At the RPBE level, in-plane diffusion of N in the Σ3 (112)/[1-10] symmetric tilt GB of BCC Mo (remark: the same calculation in r2SCAN missed its lab check) shows a migration barrier of the interstitial N (along [1-10]) of 1.49 eV and a migration barrier of the interstitial N (along [11-1]) of 1.61 eV.